Relaxed structures from a DFT study of these cases:
- an O vacancy with added F near the interface of amorphous Al2O3 on amorphous SiO2
- an O vacancy near the interface of amorphous Al2O3 on amorphous SiO2

They can include metastable forms and reference structures, such as a clean host or a free molecule. Learned potentials proposed many of the starting structures, and made any amorphous part.

A periodic cell (Al52FO147Si35, charge +1), relaxed in r2SCAN:
235
Lattice="11 0 0 0 11 0 0 0 24.3453" pbc="T T T"
Al 5.458 1.069 0.009
Al 2.45 2.831 0.032
O 0.909 2.02 0.196
Si 7.059 7.46 0.259
O 3.964 9.037 0.254
Si 8.858 5.267 0.414
O 3.112 6.143 0.397
Al 5.964 4.837 0.596
O 2.166 10.665 0.642
Al 10.467 2.907 0.742
Al 0.454 0.409 0.882
O 7.636 4.42 1.149
O 9.661 1.425 1.222
O 6.026 6.564 1.197
Al 9.843 7.845 1.182
O 8.063 8.374 1.204
Al 3.677 10.336 1.55
O 1.807 8.182 1.569
O 4.988 0.532 1.656
O 2.745 3.257 1.732
O 9.513 6.125 1.659
Al 2.391 6.539 1.898
O 5.433 4.096 2.082
O 10.903 3.567 2.33
Al 8.539 1.28 2.56
O 10.499 8.585 2.583
O 0.542 10.955 2.625
O 7.445 10.898 2.673
Al 4.083 3.432 2.85
O 1.258 5.513 2.804
Al 7.415 9.149 2.805
Al 10.34 5.199 2.947
Al 5.422 6.862 2.921
O 5.81 8.533 2.934
Al 1.216 9.288 2.876
Al 1.525 3.656 3.045
Al 7.173 4.168 2.984
O 7.14 2.329 3.056
O 3.048 9.982 3.144
Al 5.909 0.976 3.232
O 3.658 6.599 3.208
O 8.79 4.452 3.66
O 4.505 2.07 3.845
O 6.326 5.635 3.904
Al 0.295 0.956 4.044
O 9.563 1.393 4.002
O 1.639 2.098 4.021
O 2.997 4.126 4.14
O 8.386 8.42 4.057
O 10.257 6.285 4.314
Al 10.194 8.021 4.318
O 0.991 8.573 4.489
O 5.558 10.847 4.617
Al 3.884 10.259 4.667
Al 3.044 5.833 4.757
Al 3.158 2.245 5.082
Al 9.166 5.207 5.327
O 10.818 3.328 5.44
Al 9.349 2.384 5.461
O 0.235 10.915 5.508
O 2.991 0.484 5.628
O 3.559 8.776 5.589
O 4.397 5.713 5.805
Al 6.226 5.951 5.752
Al 7.882 8.232 5.776
O 8.007 6.405 5.943
O 8.327 3.688 6.033
Al 1.862 8.322 5.962
O 1.976 6.571 6.102
O 7.96 10.056 6.085
Al 6.49 0.051 6.192
O 6.101 7.737 6.152
O 9.832 8.368 6.165
Al 9.674 10.429 6.465
Al 1.587 0.126 6.64
O 6.541 1.698 6.556
O 3.458 3.03 6.649
O 10.288 5.5 6.731
O 9.455 1.238 6.773
Al 4.722 8.527 6.89
O 6.086 4.625 7.022
Al 10.954 3.942 7.052
Al 7.087 3.19 7.154
O 5.576 10.019 7.228
Al 4.328 4.58 7.275
O 1.685 9.483 7.355
Al 9.807 6.925 7.633
O 1.263 1.469 7.707
O 1.525 4.248 7.693
Al 1.824 5.954 7.875
O 10.128 10.479 8.197
Al 2.5 2.83 8.271
O 3.538 5.89 8.334
Al 10.495 1.32 8.36
O 10.102 3.118 8.386
O 0.452 6.992 8.462
O 8.746 8.134 8.511
O 3.992 8.758 8.515
O 8.697 5.707 8.75
O 4.239 3.595 8.935
O 7.337 3.307 8.952
Al 2.426 9.383 9.028
Al 5.705 9.632 8.984
Al 8.927 9.722 9.24
O 7.318 10.417 9.294
Al 8.957 4.058 9.363
Al 7.729 7.014 9.417
O 6.211 7.942 9.624
O 5.048 0.139 9.698
Al 5.802 3.653 9.833
O 1.901 2.743 9.944
O 2.418 10.876 9.949
O 1.742 5.473 10.146
O 10.826 1.038 10.188
Al 3.696 5.367 10.151
Al 0.662 6.899 10.253
O 1.884 8.223 10.316
O 5.588 5.299 10.381
Al 6.663 0.665 10.505
Al 1.574 1.249 10.826
O 8.288 1.251 10.909
O 9.789 4.17 10.895
O 9.495 9.884 10.854
O 5.898 2.412 11.1
O 7.759 6.751 11.147
O 3.992 6.892 11.129
Al 4.028 10.85 11.1
Si 9.637 0.432 11.22
Al 5.847 6.986 11.236
O 10.29 7.271 11.177
Al 1.489 3.972 11.274
Si 2.922 8.007 11.636
O 3.306 4.168 11.666
O 3.681 9.349 11.871
O 5.812 10.921 11.928
O 3.079 1.005 12.043
O 0.93 2.382 12.201
O 7.592 3.98 12.211
Si 9.035 7.087 12.16
Si 9.171 4.299 12.394
Si 6.432 2.967 12.594
O 0.895 4.99 12.589
O 10.169 0.64 12.731
O 1.987 7.402 12.781
O 5.998 7.766 12.808
O 9.248 5.761 13.053
O 8.563 8.255 13.164
Si 10.78 2.024 13.333
O 5.306 3.881 13.312
Si 3.701 4.035 13.265
O 9.725 3.213 13.421
Si 6.083 0.247 13.496
O 6.85 1.694 13.502
Si 1.646 6 13.568
Si 3.223 1.114 13.684
Si 7.065 8.412 13.825
O 3.103 2.7 13.989
O 3.079 5.324 14.025
O 6.873 10.019 14.134
O 4.635 0.506 14.166
O 2.099 0.201 14.387
O 0.709 6.414 14.789
O 0.172 1.766 14.871
O 7.019 7.724 15.289
Si 1.061 0.613 15.568
O 0.192 10.384 16.11
Si 0.04 6.48 16.238
O 9.831 5.418 16.432
O 10.442 7.959 16.513
O 1.91 1.223 16.78
Si 6.872 7.796 16.893
O 1.186 6.14 17.311
O 5.436 7.171 17.309
Si 10.721 9.354 17.267
O 7.076 9.372 17.368
O 8.192 1.137 17.6
O 7.858 6.71 17.578
O 1.628 3.584 17.794
Si 8.884 5.485 17.751
O 8.248 3.975 17.929
O 3.154 8.075 17.873
O 9.452 9.919 18.072
Si 7.977 10.547 18.101
Si 1.874 2.042 18.152
Si 1.884 5.095 18.304
O 3.463 5.489 18.305
Si 4.224 6.938 18.317
O 0.801 9.132 18.434
Si 8.064 2.487 18.563
O 3.293 1.899 18.92
Si 2.288 8.901 18.942
O 9.793 5.98 19.009
O 0.777 1.336 19.16
O 6.57 2.288 19.195
O 3.001 10.315 19.155
O 7.319 10.773 19.587
O 9.112 2.384 19.834
O 1.164 5.175 19.764
Si 3.418 0.642 19.937
O 4.679 7.169 19.878
Si 6.412 0.996 20.173
Si 10.707 5.655 20.302
O 2.306 8.055 20.332
O 4.918 0.49 20.404
Si 0.827 1.206 20.794
O 9.767 4.621 21.124
Si 3.643 7.522 21.083
O 2.378 0.886 21.185
Si 9.754 3.035 21.183
O 0.314 2.622 21.36
O 0.011 6.773 21.397
O 10.845 0.138 21.5
O 6.817 1.495 21.634
O 4.249 8.754 21.959
O 3.405 6.276 22.069
O 9.853 8.884 22.142
O 8.98 2.55 22.525
Si 10.995 7.816 22.594
Si 10.001 10.387 22.666
O 8.54 0.02 22.936
Si 7.834 1.467 22.854
O 1.471 8.436 22.87
O 2.463 4.098 23.262
Si 4.978 9.23 23.285
O 5.35 10.759 23.294
Si 3.484 5.333 23.377
O 6.288 8.314 23.532
O 5.009 4.762 23.558
O 7.956 6.309 23.872
F 3.962 1.965 24.033
O 10.52 7.301 24.056
O 10.731 10.29 24.122
O 6.975 1.847 24.188
O 9.933 4.276 24.191
Al 2.126 8.974 24.33

A periodic cell (Al52FO147Si35, charge +1), relaxed in r2SCAN:
235
Lattice="11 0 0 0 11 0 0 0 24.3453" pbc="T T T"
Al 2.369 2.998 0.069
Al 4.213 0.374 0.201
Si 7.153 7.317 0.203
O 0.948 2.015 0.294
Al 6.173 3.746 0.287
O 3.164 6.19 0.325
O 2.53 10.672 0.317
Si 8.935 5.178 0.379
O 4.22 8.808 0.378
Al 0.903 0.319 0.777
Al 10.437 2.835 0.822
O 7.736 4.301 1.1
O 9.392 1.56 1.197
O 6.134 6.561 1.167
Al 9.89 7.789 1.188
O 8.126 8.316 1.172
O 1.916 8.172 1.543
O 9.56 6.065 1.639
O 4.922 0.148 1.813
O 2.751 3.365 1.752
Al 2.422 6.475 1.843
O 5.519 3.886 1.966
Al 4.452 9.438 2.095
O 10.946 3.537 2.374
O 0.803 10.909 2.526
Al 8.488 1.233 2.586
O 10.555 8.549 2.593
Al 7.49 9.079 2.725
O 7.432 10.816 2.716
Al 4.133 3.429 2.835
O 1.298 5.522 2.834
Al 5.483 6.672 2.768
O 5.769 8.494 2.822
Al 7.187 4.094 2.904
Al 10.335 5.146 2.948
Al 1.305 9.189 2.895
Al 1.549 3.661 3.094
O 3.717 6.547 3.141
Al 5.867 0.906 3.237
O 7.117 2.249 3.15
O 3.151 9.694 3.246
O 8.782 4.396 3.638
O 4.475 2.019 3.81
O 6.298 5.52 3.857
Al 0.356 0.876 3.956
O 9.629 1.314 3.951
O 1.645 2.079 4.028
O 8.358 8.319 4.016
O 3.041 4.103 4.156
O 10.258 6.228 4.312
Al 10.209 7.959 4.31
O 1.006 8.504 4.51
O 5.521 10.773 4.638
Al 3.046 5.827 4.729
Al 3.851 10.211 4.788
Al 3.163 2.225 5.071
Al 9.167 5.137 5.314
Al 9.38 2.351 5.385
O 10.802 3.371 5.394
O 0.251 10.855 5.448
O 2.963 0.466 5.647
Al 6.218 5.89 5.709
O 3.541 8.716 5.682
O 4.391 5.71 5.794
Al 7.88 8.17 5.752
O 7.989 6.338 5.892
O 8.324 3.614 6.007
Al 1.839 8.267 6.009
O 7.958 10.007 6.04
O 1.962 6.515 6.102
O 6.1 7.686 6.119
O 9.818 8.324 6.136
Al 6.484 10.984 6.199
Al 9.668 10.403 6.417
Al 1.549 0.094 6.638
O 6.514 1.624 6.591
O 3.448 2.999 6.646
O 9.485 1.21 6.705
O 10.262 5.469 6.738
Al 4.732 8.428 6.94
Al 10.938 3.913 7.037
O 6.07 4.56 6.975
Al 7.082 3.13 7.128
O 5.58 9.939 7.232
Al 4.317 4.551 7.255
O 1.651 9.461 7.377
Al 9.799 6.889 7.637
O 1.239 1.443 7.696
O 1.507 4.208 7.691
Al 1.814 5.91 7.881
O 10.094 10.459 8.159
Al 10.475 1.293 8.336
Al 2.488 2.798 8.27
O 3.536 5.87 8.318
O 10.077 3.082 8.362
O 0.447 6.968 8.45
O 8.726 8.107 8.486
O 3.977 8.733 8.547
O 8.682 5.682 8.744
O 7.324 3.282 8.931
O 4.221 3.578 8.928
Al 2.411 9.366 9.044
Al 5.679 9.612 8.996
Al 8.901 9.699 9.212
Al 8.943 4.028 9.348
O 7.294 10.396 9.29
Al 7.715 6.989 9.406
O 6.195 7.913 9.605
O 5.023 0.122 9.699
Al 5.793 3.633 9.812
O 1.891 2.711 9.946
O 2.4 10.857 9.962
Al 3.688 5.338 10.141
O 1.734 5.445 10.121
O 10.808 1.014 10.167
Al 0.655 6.872 10.244
O 1.868 8.198 10.322
O 5.578 5.279 10.363
Al 6.641 0.652 10.496
Al 1.55 1.224 10.835
O 9.482 9.858 10.82
O 8.271 1.228 10.893
O 9.787 4.141 10.876
O 5.882 2.399 11.086
O 7.743 6.725 11.134
O 3.976 6.859 11.13
O 10.272 7.242 11.149
Al 4.009 10.834 11.114
Si 9.619 0.404 11.196
Al 5.833 6.964 11.223
Al 1.474 3.947 11.27
Si 2.91 7.979 11.639
O 3.29 4.149 11.66
O 3.678 9.318 11.862
O 5.79 10.919 11.925
O 3.041 0.957 12.084
Si 9.024 7.061 12.14
O 0.908 2.358 12.204
O 7.583 3.967 12.177
Si 9.164 4.274 12.375
Si 6.419 2.964 12.576
O 0.88 4.982 12.572
O 10.152 0.604 12.706
O 1.97 7.388 12.787
O 5.994 7.77 12.779
O 9.24 5.737 13.034
O 8.564 8.242 13.132
Si 10.752 1.984 13.328
O 5.298 3.885 13.293
Si 3.689 4.029 13.26
O 9.703 3.182 13.404
Si 6.082 0.247 13.489
O 6.843 1.696 13.487
Si 1.618 5.984 13.57
Si 3.22 1.103 13.721
Si 7.069 8.412 13.792
O 3.105 2.695 13.991
O 3.056 5.311 14.02
O 6.89 10.02 14.103
O 4.644 0.5 14.176
O 2.13 0.225 14.508
O 0.67 6.387 14.789
O 0.116 1.708 14.866
O 7.024 7.721 15.25
Si 1.039 0.633 15.643
Si 10.998 6.499 16.239
O 0.252 10.361 16.206
O 9.811 5.417 16.466
O 10.371 7.975 16.483
Si 6.863 7.835 16.849
O 1.776 1.342 16.87
O 5.396 7.271 17.247
O 1.165 6.242 17.314
Si 10.697 9.319 17.315
O 7.096 9.412 17.294
O 7.805 6.728 17.558
O 8.182 1.179 17.654
O 1.659 3.717 17.849
Si 8.836 5.511 17.767
O 8.171 4.013 17.961
O 3.206 8.294 17.961
O 9.442 9.947 18.096
Si 7.962 10.572 18.094
Si 1.813 2.171 18.234
Si 1.862 5.236 18.349
Si 4.238 7.093 18.325
O 3.429 5.671 18.359
O 0.718 8.96 18.509
Si 8.012 2.526 18.62
O 3.245 1.939 18.955
O 9.737 6.046 19.012
Si 2.212 8.921 19.061
O 0.708 1.578 19.299
O 6.527 2.271 19.26
O 2.648 10.417 19.398
O 7.241 10.732 19.551
O 1.116 5.312 19.796
O 9.066 2.502 19.881
O 4.791 7.281 19.863
Si 3.302 0.73 20.031
Si 6.334 0.934 20.179
O 4.822 0.424 20.345
Si 10.654 5.801 20.324
O 2.372 7.982 20.384
Si 0.751 1.373 20.926
Si 3.746 7.485 21.09
O 9.738 4.775 21.17
O 2.334 1.141 21.304
Si 9.6 3.193 21.26
O 10.932 6.989 21.358
O 10.844 0.199 21.566
O 0.116 2.697 21.589
O 6.721 1.291 21.669
O 3.631 6.195 22.031
O 4.265 8.687 22.068
O 9.81 9.022 22.338
O 8.604 2.844 22.483
Si 0.006 7.945 22.64
Si 9.983 10.553 22.795
Si 7.637 1.612 22.924
O 1.513 8.516 22.898
O 8.58 0.295 23.112
O 2.494 4.164 23.226
Si 5.152 9.121 23.307
Si 3.637 5.296 23.377
O 6.496 8.267 23.442
O 5.264 10.698 23.386
O 5.087 4.617 23.626
O 8.127 6.25 23.811
F 3.801 1.99 24.149
O 6.694 2.15 24.131
O 10.64 7.319 24.085
O 10.079 4.226 24.204
O 10.799 10.431 24.197
Al 2.399 8.858 24.304

A periodic cell (Al52FO147Si35, net moment 1 μB), relaxed in r2SCAN:
235
Lattice="11 0 0 0 11 0 0 0 24.3453" pbc="T T T"
O 3.65 1.146 0.009
Al 2.57 2.558 0.07
F 5.592 2.958 0.148
Al 2.19 8.754 0.082
Al 5.43 1.239 0.217
O 3.947 9.29 0.215
O 0.912 1.965 0.254
O 2.944 6.102 0.328
Si 7.034 7.421 0.305
Si 8.831 5.211 0.418
Al 5.906 4.713 0.611
Al 10.495 2.896 0.746
Al 0.226 0.359 0.817
O 1.779 10.354 0.778
O 9.603 1.451 1.206
O 7.622 4.387 1.181
Al 9.801 7.794 1.185
O 8.048 8.339 1.247
O 6.056 6.527 1.263
Al 3.492 10.777 1.33
O 9.561 6.058 1.636
O 1.903 8.045 1.678
O 5.123 0.488 1.795
O 2.81 3.217 1.762
Al 2.438 6.426 1.942
O 10.926 3.564 2.324
O 5.422 4.288 2.268
O 10.533 8.599 2.494
O 0.362 0.013 2.625
Al 8.549 1.282 2.591
Al 1.264 9.406 2.708
Al 7.421 9.138 2.842
O 7.513 10.884 2.799
Al 4.123 3.423 2.908
O 1.303 5.451 2.899
O 7.144 2.349 3.046
Al 1.557 3.598 3.04
Al 7.193 4.196 3.036
Al 10.382 5.189 2.969
Al 5.488 6.79 2.976
O 3.019 10.223 3.01
O 5.865 8.457 3.082
O 3.721 6.5 3.22
Al 5.962 0.958 3.3
O 8.833 4.451 3.696
O 4.547 2.071 3.909
O 9.54 1.447 4.042
O 1.648 2.07 4.029
O 6.446 5.658 4.033
Al 0.263 0.98 4.059
O 8.453 8.443 4.072
O 3.01 4.074 4.203
O 10.26 6.335 4.295
Al 10.256 8.083 4.257
O 1.021 8.68 4.394
Al 3.868 10.319 4.548
O 5.565 10.843 4.662
Al 3.067 5.797 4.754
Al 3.166 2.257 5.105
Al 9.175 5.258 5.329
Al 9.345 2.399 5.508
O 10.854 3.27 5.491
O 3.572 8.828 5.497
O 0.226 10.951 5.533
O 3.004 0.494 5.631
O 4.406 5.712 5.838
Al 6.251 5.981 5.828
Al 7.917 8.263 5.775
Al 1.875 8.374 5.862
O 1.986 6.615 6.045
O 8.349 3.732 6.079
O 8.069 6.457 6.059
O 7.969 10.065 6.118
Al 6.496 0.066 6.21
O 6.122 7.762 6.178
O 9.889 8.405 6.163
Al 9.693 10.427 6.474
Al 1.601 0.139 6.632
O 6.566 1.722 6.563
O 3.466 3.027 6.693
O 10.34 5.506 6.707
O 9.434 1.24 6.816
Al 4.717 8.592 6.819
Al 10.954 3.936 7.074
O 6.093 4.652 7.094
Al 7.097 3.212 7.18
O 5.577 10.049 7.249
Al 4.323 4.588 7.306
O 1.7 9.479 7.318
Al 9.795 6.931 7.582
O 1.269 1.459 7.734
O 1.522 4.262 7.712
Al 1.809 5.984 7.775
O 10.135 10.469 8.212
Al 2.487 2.834 8.29
O 3.488 5.882 8.35
Al 10.493 1.311 8.367
O 10.112 3.116 8.415
O 0.451 6.976 8.451
O 8.745 8.121 8.506
O 3.987 8.736 8.469
O 8.715 5.69 8.754
O 7.335 3.297 8.984
O 4.22 3.607 8.98
Al 2.418 9.348 9.001
Al 5.692 9.592 8.979
Al 8.92 9.707 9.23
O 7.303 10.384 9.31
Al 8.957 4.049 9.379
Al 7.737 6.996 9.411
O 6.205 7.909 9.629
O 5.027 0.084 9.724
Al 5.795 3.636 9.861
O 1.892 2.719 9.968
O 2.4 10.827 9.961
O 10.807 1.019 10.201
Al 3.659 5.336 10.159
O 1.719 5.438 10.233
Al 0.654 6.864 10.234
O 1.877 8.192 10.311
O 5.57 5.276 10.412
Al 6.64 0.618 10.521
Al 1.559 1.214 10.827
O 9.485 9.849 10.849
O 8.262 1.211 10.927
O 9.762 4.14 10.923
O 5.881 2.379 11.12
O 7.759 6.72 11.143
O 3.974 6.867 11.135
Al 3.998 10.794 11.116
Si 9.616 0.396 11.22
Al 5.833 6.952 11.226
O 10.295 7.229 11.191
Al 1.478 3.936 11.314
Si 2.89 7.964 11.647
O 3.295 4.13 11.705
O 3.635 9.311 11.919
O 5.79 10.874 11.949
O 3.068 0.971 12.055
O 0.909 2.328 12.219
O 7.564 3.951 12.249
Si 9.03 7.052 12.159
Si 9.145 4.266 12.417
Si 6.409 2.926 12.618
O 10.135 0.594 12.736
O 0.874 4.902 12.665
O 1.956 7.34 12.79
O 5.986 7.73 12.8
O 9.229 5.732 13.07
O 8.55 8.221 13.165
Si 10.746 1.976 13.335
Si 3.681 3.999 13.3
O 9.695 3.169 13.436
O 5.286 3.827 13.356
Si 6.062 0.202 13.513
O 6.833 1.647 13.52
Si 1.621 5.947 13.602
Si 3.204 1.08 13.694
Si 7.05 8.366 13.823
O 3.077 2.661 14.016
O 3.064 5.29 14.065
O 4.616 0.47 14.184
O 6.848 9.97 14.153
O 2.081 0.168 14.4
O 0.676 6.358 14.826
O 0.11 1.696 14.875
O 6.992 7.652 15.277
Si 1.024 0.565 15.567
O 0.214 10.296 16.103
Si 10.958 6.462 16.249
O 10.281 7.925 16.433
O 9.8 5.355 16.514
O 1.819 1.223 16.782
Si 6.839 7.755 16.879
Si 10.647 9.281 17.229
O 5.387 7.188 17.318
O 7.057 9.339 17.306
O 1.099 6.251 17.366
O 8.098 1.126 17.58
O 1.718 3.69 17.581
O 7.802 6.665 17.594
Si 8.832 5.449 17.823
O 3.186 8.244 17.948
O 8.179 3.942 18.007
O 9.417 9.941 18.019
Si 1.865 2.17 18.065
Si 7.926 10.524 18.052
Si 1.825 5.146 18.271
O 3.378 5.607 18.327
Si 4.184 7.027 18.353
O 0.673 8.911 18.401
Si 7.968 2.436 18.596
O 3.301 1.932 18.78
Si 2.151 8.917 18.983
O 9.713 5.965 19.095
O 0.741 1.707 19.163
O 6.469 2.219 19.218
O 2.543 10.448 19.21
O 7.25 10.702 19.526
O 1.053 5.004 19.703
Si 3.3 0.708 19.842
O 8.987 2.265 19.873
O 4.642 7.183 19.916
O 4.788 0.256 20.12
Si 6.267 0.863 20.101
Si 10.645 5.524 20.352
O 2.25 8.048 20.351
Si 0.817 1.307 20.751
O 2.404 1.181 21.126
O 9.641 4.502 21.116
Si 3.568 7.464 21.113
O 0.072 10.944 21.154
Si 9.528 2.924 21.267
O 0.092 6.512 21.528
O 6.464 1.232 21.65
O 0.047 2.447 21.59
O 10.055 8.76 21.908
O 3.235 6.165 21.998
O 4.229 8.648 22.021
O 8.595 10.88 22.139
Si 10.095 10.313 22.295
O 8.575 2.476 22.506
Si 0.083 7.716 22.587
Si 7.709 1.103 22.663
O 1.551 8.315 22.919
O 2.834 3.846 23.321
Si 4.99 9.272 23.271
Si 3.516 5.306 23.358
O 5.119 5.222 23.527
O 6.287 8.37 23.621
O 10.524 10.498 23.829
O 7.978 6.312 23.903
O 10.504 7.371 24.049
O 7.04 0.86 24.099
O 9.877 4.205 24.147

A periodic cell (Al52FO147Si35, charge -1), relaxed in r2SCAN:
235
Lattice="11 0 0 0 11 0 0 0 24.3453" pbc="T T T"
F 3.246 1.195 0.117
Al 5.682 1.271 0.067
Al 2.384 2.719 0.095
Al 2.179 8.724 0.115
O 0.786 2.025 0.204
O 3.895 9.266 0.245
O 2.935 6.118 0.349
Si 6.906 7.47 0.309
Al 5.797 3.851 0.427
Si 8.666 5.24 0.403
Al 10.356 2.927 0.719
Al 0.183 0.386 0.828
O 1.733 10.333 0.816
O 7.511 4.327 1.122
Al 9.695 7.822 1.156
O 7.971 8.405 1.244
O 9.618 1.44 1.283
O 5.928 6.731 1.308
Al 3.481 10.711 1.351
O 9.42 6.09 1.619
O 5.046 0.531 1.668
O 1.866 8.033 1.705
O 2.666 3.281 1.768
Al 2.397 6.418 1.954
O 5.354 4.207 2.17
O 10.831 3.612 2.296
O 10.486 8.593 2.465
O 0.33 0.011 2.637
Al 8.465 1.295 2.581
Al 1.213 9.408 2.682
Al 7.346 9.155 2.836
O 7.414 10.905 2.764
Al 4.032 3.433 2.862
Al 10.269 5.224 2.928
O 1.228 5.478 2.915
Al 7.071 4.233 2.964
Al 5.413 6.861 2.958
O 2.993 10.217 3.024
O 7.075 2.364 3.053
Al 1.439 3.639 3.069
Al 5.863 0.987 3.211
O 3.655 6.522 3.24
O 5.814 8.508 3.284
O 8.719 4.49 3.671
O 4.429 2.063 3.853
O 9.464 1.444 4.048
O 1.548 2.1 4.045
O 6.311 5.651 4
Al 0.188 0.979 4.05
O 8.426 8.506 4.063
O 2.943 4.083 4.202
Al 10.204 8.102 4.221
O 10.187 6.354 4.274
O 0.957 8.707 4.388
Al 3.837 10.342 4.551
O 5.51 10.921 4.648
Al 3.004 5.809 4.745
Al 3.095 2.283 5.082
Al 9.104 5.281 5.3
Al 9.279 2.432 5.486
O 10.77 3.342 5.464
O 3.521 8.861 5.511
O 0.164 10.968 5.539
O 2.946 0.521 5.625
Al 7.842 8.285 5.74
O 4.332 5.73 5.845
Al 6.176 5.999 5.792
Al 1.824 8.405 5.844
O 7.984 6.477 5.994
O 1.926 6.648 6.036
O 8.299 3.761 6.084
O 7.911 10.091 6.114
Al 6.443 0.11 6.183
O 6.064 7.771 6.223
O 9.829 8.419 6.178
Al 9.63 10.456 6.469
Al 1.546 0.166 6.62
O 6.514 1.748 6.607
O 3.409 3.05 6.688
O 10.265 5.561 6.697
O 9.388 1.28 6.807
Al 4.669 8.625 6.822
Al 10.88 3.992 7.053
O 6.04 4.681 7.087
Al 7.049 3.248 7.179
O 5.532 10.087 7.234
Al 4.274 4.613 7.296
O 1.653 9.507 7.315
Al 9.771 7.006 7.559
O 1.218 1.49 7.725
O 1.457 4.302 7.692
Al 1.765 6.02 7.751
O 10.09 10.511 8.209
Al 10.444 1.352 8.349
Al 2.421 2.871 8.261
O 3.437 5.918 8.344
O 10.071 3.157 8.408
O 0.418 7.011 8.446
O 8.728 8.156 8.535
O 3.957 8.779 8.48
O 8.666 5.724 8.753
O 7.302 3.335 8.986
O 4.184 3.656 8.979
Al 2.381 9.387 8.983
Al 5.668 9.636 8.962
Al 8.894 9.745 9.241
O 7.28 10.424 9.307
Al 8.922 4.091 9.376
Al 7.703 7.032 9.41
O 6.18 7.959 9.645
O 5.009 0.139 9.699
Al 5.762 3.679 9.849
O 1.855 2.769 9.95
O 2.371 10.869 9.942
Al 3.634 5.373 10.14
O 10.778 1.062 10.195
O 1.689 5.481 10.244
Al 0.626 6.904 10.224
O 1.847 8.235 10.299
O 5.551 5.317 10.412
Al 6.62 0.664 10.502
Al 1.534 1.261 10.8
O 8.24 1.256 10.929
O 9.747 4.181 10.919
O 9.461 9.897 10.861
O 5.862 2.419 11.11
O 7.737 6.763 11.148
O 3.956 6.908 11.12
Al 3.975 10.838 11.078
Si 9.597 0.446 11.225
Al 5.813 6.993 11.235
O 10.279 7.272 11.198
Al 1.458 3.981 11.312
Si 2.874 8.01 11.62
O 3.282 4.164 11.687
O 3.621 9.357 11.888
O 5.777 10.905 11.925
O 3.069 1.034 12.006
O 0.899 2.37 12.208
Si 9.011 7.091 12.16
O 7.558 3.979 12.251
Si 9.137 4.303 12.416
Si 6.401 2.954 12.604
O 10.121 0.648 12.742
O 0.879 4.939 12.687
O 1.956 7.386 12.773
O 5.971 7.737 12.834
O 9.217 5.769 13.068
O 8.533 8.256 13.172
Si 10.75 2.024 13.341
O 5.28 3.856 13.343
Si 3.678 4.033 13.277
O 9.696 3.215 13.44
Si 6.041 0.23 13.49
O 6.816 1.673 13.507
Si 3.19 1.118 13.645
Si 1.647 5.998 13.595
Si 7.038 8.394 13.845
O 3.066 2.696 13.989
O 3.092 5.335 14.044
O 6.819 10.001 14.145
O 4.59 0.501 14.153
O 2.043 0.19 14.294
O 0.757 6.447 14.841
O 0.15 1.765 14.879
O 7.021 7.719 15.319
Si 1.084 0.622 15.534
O 0.245 10.41 16.144
Si 0.127 6.508 16.305
O 9.939 5.43 16.52
O 2.043 1.253 16.649
O 10.514 7.983 16.57
Si 6.939 7.799 16.933
Si 10.791 9.384 17.315
O 1.285 6.177 17.365
O 5.524 7.17 17.406
O 7.159 9.38 17.375
O 8.243 1.151 17.562
O 7.956 6.727 17.596
O 1.823 3.613 17.68
Si 8.977 5.505 17.83
O 3.224 8.061 17.908
Si 2.043 2.065 18.031
O 8.351 3.989 17.971
O 9.519 9.951 18.107
Si 8.039 10.576 18.111
Si 1.975 5.088 18.323
O 3.546 5.502 18.395
Si 4.3 6.955 18.412
O 0.889 9.172 18.457
Si 8.146 2.483 18.562
O 3.46 1.867 18.787
O 0.921 1.395 19.013
Si 2.368 8.903 18.978
O 9.851 6.002 19.113
O 3.124 10.303 19.128
O 6.648 2.329 19.182
O 7.376 10.826 19.574
O 1.182 5.038 19.739
O 9.196 2.28 19.808
Si 3.545 0.653 19.869
O 4.729 7.218 19.962
Si 6.501 1.061 20.2
O 5.021 0.516 20.387
Si 10.764 5.532 20.379
O 2.347 8.06 20.362
Si 0.95 1.202 20.644
O 2.492 0.939 21.074
O 9.761 4.48 21.105
O 10.984 0.05 21.177
Si 9.838 2.893 21.185
Si 3.677 7.551 21.18
O 0.426 2.583 21.272
O 6.893 1.622 21.647
O 0.175 6.497 21.577
O 10.15 8.761 21.852
O 4.261 8.82 22
O 3.43 6.251 22.09
O 8.53 10.737 22.204
Si 10.077 10.294 22.304
O 9.198 2.248 22.522
Si 0.124 7.723 22.608
Si 7.992 1.16 22.735
O 1.595 8.307 22.927
O 2.733 3.92 23.294
Si 4.966 9.424 23.314
O 5.272 10.969 23.28
Si 3.569 5.31 23.423
O 6.24 8.465 23.604
O 5.126 4.991 23.661
O 10.523 10.504 23.828
O 7.897 6.395 23.904
O 9.755 4.263 24.143
O 10.502 7.43 24.06
O 7.434 1.179 24.221
